Crystal, Symmetry, Case, Method, Calculated Eg (direct) [eV], E_strain [meV per atom], Average in-plane stress (tensile positive) [GPa]
GaInCu₂Se₂Te₂, C2, (001) in-plane biaxial strain of +3%, HSE06, 0.798, 14.48, 2.844